Calculated properties

cubic In4SbAs3 [P-43m] by r2SCAN+rVV10 → shear modulus 26 GPa, Young's modulus E 68 GPa
chalcopyrite AGS [I-42d] by ensemble Monte Carlo (on r2SCAN's valleys corrected by HSE06) → drop in electron drift velocity from its peak to its value at twice the peak field 36 %, electron vd,max 1.942 10⁷ cm/s, electric field to reach 90% of the maximum electron drift velocity 39 kV/cm, Monte Carlo electron mobility along the field 700 cm² V⁻¹ s⁻¹, electron peak-velocity field 52 kV/cm, average carrier energy for electrons under a 100 kV/cm applied field 0.846 eV
FeVSbO6 [P42nm] by r2SCAN+U+rVV10 → net magnetic moment μ 0.00 μ_B/atom
cubic intermetallic Sr4MgIn3 [Im-3m] by DFT-r2SCAN → heat of formation -0.44 eV/atom
monoclinic NaLiGa2Si4O12 [C2] by DFT-HSE06 → theoretical band gap 6.44 eV
hexagonal erbium indium oxide ErInO3 [P6_3cm] by r2SCANh (remark: 4f levels left out) → theoretical band gap 3.35 eV
triclinic PbCuAsO4 [P-1] by HSE06+D3 → theoretical Eg^dir 3.55 eV, ρ 6.58 g/cm3, energy relative to the most stable decomposition products 19 meV per atom
orthorhombic yttrium aluminum oxide Y3AlO6 [Cmc2_1] by r2SCANh → cell volume per atom 13.0 Å³ per atom
tetragonal neodymium nickel platinum silicide NdNiPt2Si [P4mm] by DFT-r2SCAN → ρ 12.13 g/cm3, energy relative to the most stable decomposition products 17 meV per atom, density of states at the Fermi energy 0.51 per eV per atom
rhombohedral calcium zirconium oxide Ca2Zr7O16 [R-3] by DFT-r2SCAN → κph,a (300 K, r2SCAN BTE) 4.72 W/m·K, κL along b at room temperature (r2SCAN, phonon BTE) 4.72 W/m·K, c-axis κ_lat at room temperature from first-principles Boltzmann transport (r²SCAN) 4.53 W/m·K, κ-weighted median phonon MFP (r2SCAN, BTE, 300 K) 30.8 nm, direction-averaged phonon thermal conductivity of the isotopically pure crystal at room temperature from the Boltzmann transport equation with r2SCAN 4.67 W/m·K, 4ph scattering rate Γ_4ph normalised by the total rate for heat-carrying modes at room temperature (BTE with r2SCAN force constants) 5.9 %
W5Si3 [I4/mcm] by r2SCAN, from the optical spectrum → intraband plasma energy ħω_p 3.67 eV
tetragonal Sr3CaMn2FeO10 [I4mm] by DFT-r2SCAN → shear modulus 96 GPa, Young's modulus E 240 GPa
hexagonal intermetallic Co3Ga [P6_3/mmc] by r2SCAN+DMFT at 600 K with a fixed double counting → resistivity change with the assumed scattering rate scaled by 0.1 53 %
orthorhombic Sb3AsS6 [Pmn2_1] by DFT-r2SCAN → ε∞ (r2SCAN) 11.39
monoclinic thulium nickel silicide Tm3NiSi3 [C2/m] by DFT-r2SCAN → K0 109 GPa
rhombohedral lanthanum terbium oxide La3TbO6 [R-3] by HSE06 with independent particles, at long wavelengths → zero-frequency IPA birefringence from the HSE06 band structure 0.007, HSE06 independent-particle refractive index in the long-wavelength limit 1.90
rhombohedral intermetallic Nb3Mo3Al2 [R32] by revTPSS → theoretical band gap 0.00 eV
tetragonal intermetallic Sc2CuGa8 [P4/mmm] by DFT-r2SCAN → fraction of the positive contribution to thermal expansion canceled by modes with negative Grüneisen parameters at room temperature (r2SCAN) 0.00 %, mean linear thermal expansion coefficient at room temperature within the full quasi-harmonic approximation (r2SCAN) 20.0 ppm/°C, Young's modulus times the square of the r2SCAN mean linear thermal expansion coefficient at room temperature 31.2 J/(m³ K²)
Na2PdO2 [Immm] by Boltzmann equation in r2SCAN → ratio of coherence conductivity κc to total lattice thermal conductivity κL at room temperature (BTE with the r2SCAN functional) 0.72 %, r2SCAN Boltzmann-transport lattice thermal conductivity anisotropy (highest/lowest direction) at room temperature 5.20, lattice contribution to the thermal conductivity along the least conducting axis at room temperature, calculated by solving the BTE with the r²SCAN functional 8.65 W/m·K, mean relative phonon linewidth at room temperature (BTE, r2SCAN) 1.36 %, average lattice thermal conductivity at room temperature from the Boltzmann transport equation with r2SCAN 21.60 W/m·K
orthorhombic HgCl2 (mercury dichloride) [Pnma], (301) slab by r2SCAN+rVV10 → surface energy γ 0.27 J/m²
(110)-oriented tetragonal intermetallic Ta2Co surface [I4/mcm], treated as non-magnetic by DFT-r2SCAN → surface energy γ 3.01 J/m²
rhombohedral neodymium thulium oxide Nd3TmO6 [R-3] by DFT-HSE06 → aa component of the lattice thermal conductivity tensor at room temperature (phonon Boltzmann equation, DFT-HSE06) 10.09 W/m·K, b-axis lattice thermal conductivity at room temperature (HSE06, phonon BTE) 10.09 W/m·K, c-axis κl at room temperature obtained by solving the BTE at the HSE06 level 9.12 W/m·K, cutoff MFP giving half of the total lattice thermal conductivity at room temperature by the BTE with the HSE06 hybrid functional 117.8 nm, mean lattice contribution to the thermal conductivity at room temperature with all elements monoisotopic (Boltzmann equation, HSE06) 9.83 W/m·K, 4ph share of the total scattering rate of heat-carrying phonons at room temperature (HSE06 phonon BTE) 2.7 %
Y2GaTe [Cmcm] by DFT-r2SCAN → κ-weighted median phonon MFP (r2SCAN, BTE, 300 K) 23.3 nm, 4ph scattering rate Γ_4ph normalised by the total rate for heat-carrying modes at room temperature (BTE with r2SCAN force constants) 13.1 %
Sn6SiO8 [P63mc] by r2SCAN+rVV10 → ρ 5.38 g/cm3, energy relative to the most stable decomposition products 56 meV per atom, atomisation energy per atom 4.95 eV/atom
(001)-oriented orthorhombic barium gallium fluoride BaGaF5 surface [P2_12_12_1] by DFT-r2SCAN → ionization potential 7.89 eV
tetragonal Zr2GeAs3 [P-4m2] by DFT-r2SCAN → cell volume per atom 19.1 Å³ per atom
tetragonal titanium platinum phosphide TiPt5P [P4/mmm] by DFT-r2SCAN → absorption length at 30.4 nm (TDDFT) 8.9 nm, absorption length at 58.4 nm (TDDFT) 5.3 nm, R(30.4 nm) from TDDFT 2.67 %, R(58.4 nm) from TDDFT 20.5 %
HfMoC2 [P63/mmc], temperature: 300, grain: 20 by DFT-r2SCAN (remark: without scattering by electrons; metallic, and in good metals electrons carry most of the heat; the lattice part leaves out scattering by electrons, so may be too high) → max. principal κL (300 K, BTE, r2SCAN) 83.03 W/m·K, direction-averaged phonon thermal conductivity of the isotopically pure crystal at room temperature from the Boltzmann transport equation with r2SCAN 101.41 W/m·K, κph,a (300 K, r2SCAN BTE) 83.03 W/m·K, κL along b at room temperature (r2SCAN, phonon BTE) 83.03 W/m·K, c-axis κ_lat at room temperature from first-principles Boltzmann transport (r²SCAN) 34.57 W/m·K
Ca3SnF2 [Cmcm] by AMSET without the carriers' screening of phonons (r2SCAN's bands fitted to HSE06's, with spin-orbit coupling) → polar optical phonon (POP) fraction of intrinsic electron scattering at 600 K 98 %, AMSET n-type PF_best/PF_worst at 600 K and the optimal doping for the best axis 31.7, (S²σ)_max along the best-performing axis (n-type, T = 600 K, AMSET) 27.9 μW/(cm K²), AMSET n-type conductivity at 600 K for n = 10¹⁹ cm⁻³ 18 S/cm, electron drift mobility μ computed using AMSET at a carrier density of 10¹⁹ cm⁻³ and 600 K 11 cm² V⁻¹ s⁻¹
chalcopyrite cadmium tin phosphide [I-42d] by HSEsol → cell volume per atom 24.8 Å³ per atom
calcite-type indium orthoborate by DFT-HSE06 → theoretical Eg^dir 5.21 eV, theoretical Eg^SOC 4.71 eV, ρ 5.50 g/cm3, energy relative to the most stable decomposition products -81 meV per atom [expt.: band gap = 5.3 eV (calcite type, powder)]
cubic Ba2NiWO6 (barium nickel tungstate) [Fm-3m] by DFT-HSE06 → static dielectric constant ε0 20.7 [expt.: BaNi0.5W0.5O3 (alloy, Fm-3m): static permittivity = 17.1 (ceramic, at 13.3 GHz)]